DFT results

Compound & Symmetry & System & Theory & Remark & Result \\
\hline
CdGeS & Imm2 & - & r2SCAN+rVV10 & - & average volume per atom 24.2 Å^3/atom \\
Hf3V4N8 & P6_3/mmc & - & r²SCAN & - & total magnetic moment per atom 0.00 μB/atom \\
MnFeAl2 & Pmmm & - & r²SCAN & - & median-to-maximum ratio of the plasma frequencies along the three principal axes 0.71; α_sol (flat surface) 49 %; light transmittance τ_v of a layer of thickness 10 nm under daylight illumination 25 %; quasi-static Q_LSPR (−ε_1/ε_2) at 633 nm 0.00; R(633 nm) 47 %; difference in reflectivity between polarization directions at a wavelength of 633 nm 5 points \\
SiAs2Se4 & P2/m & ISPIN = 1 & rev-vdW-DF2 & - & ΔE_f -0.07 eV atom⁻¹ \\
Cu3SeS2 & Imm2 & - & r²SCAN & - & ΔE_f -0.26 eV atom⁻¹ \\
AuIn3Te5 & P1 & - & r2SCAN+rVV10 & - & crystallographic density D_x 6.38 g/cm³; energy relative to competing phases 5 meV/atom; atomization energy per atom 3.05 eV atom⁻¹ \\
monoclinic Cu2SiS3 & Cc & - & r2SCAN with the gap of HSE06, with independent particles & - & extinction coefficient κ of the film at a wavelength of 248 nm 1.53; index of refraction of the film at 248 nm 2.88 \\
Pd6TeO8 & Fm-3m & (110) surface & r2SCAN+rVV10 & - & surface energy per unit area 1.08 J m-2 \\
SrPt2Al & R-3m & - & PBEsol & - & bulk elastic modulus 73 GPa \\
ordered Ge0.25Si0.75C(110) slab & P-4m2 & - & r²SCAN & - & surface energy per unit area 3.06 J m-2 \\
Ta7Mo2Ga3 & P42/mmc & - & r²SCAN & - & crystallographic density D_x 13.83 g/cm³; energy relative to competing phases 150 meV/atom; atomization energy per atom 6.44 eV atom⁻¹; total DOS at the Fermi energy 1.28 per eV per atom \\
La6BiO12 & R-3 & - & r²SCAN & - & ΔE_f -3.12 eV atom⁻¹ \\
NiRu(BO3)2 & R-3 & temperature: 300 & Boltzmann equation in r2SCAN+U & - & mean fractional linewidth ⟨Γ/ω⟩ at T = 300 K from the r2SCAN+U phonon Boltzmann equation 0.94 %; wave-like tunneling fraction of the lattice thermal conductivity at 300 K from the Boltzmann transport equation with r2SCAN+U 1.63 % \\
InSb-I(210) slab & - & - & r²SCAN & - & surface energy per unit area 0.56 J m-2 \\
spinel Ni2GeO4(100) slab & - & - & r2SCAN+U & may be polar & surface energy per unit area 1.70 J m-2 \\
Sc3Ni2Os4 & Cmcm & - & r²SCAN & - & percentage of the positive CTE contribution offset by negative-Grüneisen modes at 300 K (r2SCAN) 0.00 %; α_V/3 at 300 K (r2SCAN, full QHA) 7.5 ppm/K; thermal expansion mismatch (r2SCAN mean α_L over 300–1000 K vs. 8 × 10⁻⁶/K) 0.4 ppm/K \\
NaMnTe2 & P-3m1 & - & G₀W₀@PBEsol & - & electron inelastic mean free path at 5 eV (G0W0 on top of PBEsol) 1.1 nm; hole lifetime at 2 eV (G0W0 on PBEsol) 2.7 fs; hot-hole inelastic scattering length at 2 eV by G0W0 starting from PBEsol 0.9 nm \\
Zr5Ir3B & P6_3/mcm & - & PBEsol & - & crystallographic density D_x 11.17 g/cm³; energy relative to competing phases 139 meV/atom; total DOS at the Fermi energy 1.02 per eV per atom \\
CsPdH3(001) slab & Immm & - & r2SCAN+rVV10 & - & ionization energy 4.55 eV \\
(SOF3)(BF4) & P3m1 & - & HSE06+D3 & - & ΔE_f -2.12 eV atom⁻¹ \\
Li3Y2AlN4 & P-3m1 & - & r²SCAN & - & ΔE_f -1.28 eV atom⁻¹ \\
CdGe8S & R3m & - & r²SCAN & - & total magnetic moment per atom 0.00 μB/atom \\
Ca2ZnAs2 & Cmc21 & - & Boltzmann equation in r2SCAN & - & ratio of coherence conductivity κ_c to total lattice thermal conductivity κ_L at 300 K (BTE with the r2SCAN functional) 7.42 %; lattice thermal conductivity anisotropy ratio κ_max/κ_min at 300 K (BTE, r2SCAN) 2.14; minimum principal component of κ_ph(300 K) from the BTE at the r²SCAN level 1.60 W/mK; average frequency-normalised phonon linewidth at 300 K (Boltzmann transport, r2SCAN) 1.72 %; r2SCAN direction-averaged lattice thermal conductivity κ_L at 300 K 2.5 W/mK \\
ZrPdPt2 & P4/mmm & - & r²SCAN & - & computed energy gap 0.00 eV \\
Cs2AgSbTe4 & Fddd & temperature: 300 & Boltzmann equation in the hybrid HSE06 & - & HSE06-BTE average phonon linewidth normalized by frequency at 300 K 11.16 % \\
Cu4Se3(0001) slab & R-3m & - & r2SCAN+rVV10 & - & surface energy per unit area 0.18 J m-2 \\
Gd2Ni2O7 & Fd-3m & - & r²SCAN & the magnetic order is undecided & maximum local magnetic moment 6.78 Bohr magnetons; spontaneous magnetization 0.00 T; min(E_non-FM) − E_FM -3 meV per magnetic atom \\
K2CoO3 & Cmcm & - & r2SCAN+U & - & shear modulus 18 GPa; tensile modulus 48 GPa \\
Li3Ir2 & P6_3/mmc & - & PBEsol & - & ΔE_f -0.15 eV atom⁻¹ \\
MgBi2 & R-3m & - & r2SCAN+rVV10 & - & crystallographic density D_x 7.95 g/cm³; energy relative to competing phases 101 meV/atom; atomization energy per atom 2.36 eV atom⁻¹; total DOS at the Fermi energy 0.11 per eV per atom \\
NiTaO4 & I4_1md & - & r2SCAN+U & without scattering by spins & lattice thermal conductivity along the a axis at 300 K from the Boltzmann transport equation with r2SCAN+U 7.71 W/mK; b-axis lattice thermal conductivity κ_l at T = 300 K from Boltzmann transport theory at the r²SCAN+U level 7.71 W/mK; lattice thermal conductivity along the c axis at 300 K (BTE, r2SCAN+U) 10.03 W/mK; lattice thermal conductivity along the most conductive direction at 300 K (BTE, r2SCAN+U) 10.03 W/mK; average lattice thermal conductivity of the isotopically pure crystal at 300 K (BTE, r2SCAN+U) 8.51 W/mK \\
YCoGe & P4/nmm & - & r²SCAN & - & crystallographic density D_x 6.56 g/cm³; energy relative to competing phases 7 meV/atom; atomization energy per atom 4.89 eV atom⁻¹; total DOS at the Fermi energy 0.32 per eV per atom \\